Calculated properties

PBEsol run on Ruddlesden–Popper La2Li2O10Ti3, (110)-plane biaxial strain: +0.75% finished: directionally averaged hole effective mass (harmonic mean) = 1.506 m₀, elastic strain energy = 0.786 meV atom⁻¹, average in-plane stress (σ_xx + σ_yy)/2 (tensile > 0) = 1.795 GPa
PBEsol run on Na4SrSe2I2 (space group P4/mmm) finished: directionally averaged hole effective mass (harmonic mean) = 0.862 m₀, G_H = 5.31 GPa, E_VRH = 14.52 GPa, single-crystal elastic constant C11 = 24.85 GPa, single-crystal elastic constant C12 = 17.90 GPa
LDA run on B1 AsLa (remark: without LO-TO splitting) finished: highest phonon wavenumber at q = 0 (without LO–TO splitting) = 134 1/cm
PBEsol run on TaVW2 (space group Pmmm) finished: formation energy from the elements = -0.06 eV/atom